Computed values

NbSe (No. 26) by r²SCAN+rVV10 -> formation energy -0.88 eV atom⁻¹